Ce2Ho3Pa3O16 [P-4m2] was studied in hybrid DFT (HSE06), where its energy of formation equals -3.79 eV per atom.

Ir8Ge7B [Pm] was studied in DFT (r2SCAN), where its energy of formation equals -0.28 eV per atom.

HfZrCN [P4/mmm] was studied in DFT (r2SCAN), where its energy of formation equals -1.56 eV per atom.

Cs2Pt4Ge3Si [Pnma] was studied in DFT (r2SCAN), where its energy of formation equals -0.53 eV per atom.

Within DFT (r2SCAN), MoB2O6 [P2/c] is found to have an energy of formation of -2.29 eV per atom.

Within DFT (r2SCAN), Sc10V10C19 [R-3m] is found to have an energy of formation of -0.58 eV per atom.

K3Y5Bi4Se2 [R-3m] was studied in r2SCAN+rVV10, where its energy of formation equals -1.21 eV per atom.

Sc4As2O [I4/mmm] was studied in DFT (r2SCAN), where its energy of formation equals -1.73 eV per atom.

Within r2SCAN+U, gallium vanadate [I-4] is found to have an energy of formation of -2.22 eV per atom.

Within DFT (r2SCAN), Hf3Au4Sn4 [I-42m] is found to have an energy of formation of -0.43 eV per atom.

LiGe3P3 [P4/m] was studied in r2SCAN+rVV10, where its energy of formation equals -0.15 eV per atom.

Mg2ZnO3 [P-3m1] was studied in DFT (r2SCAN), where its energy of formation equals -2.49 eV per atom.